crystal, symmetry, system, functional, result
Al4AsSb3, I-42m, "neutral As vacancy, 32-atom cell, from the pure elements", r2SCAN, ΔEf 4.3 eV
YCu2As2, P-3m1, "(11-20) surface, 6.0 Å film", r2SCAN, work function 4.4 eV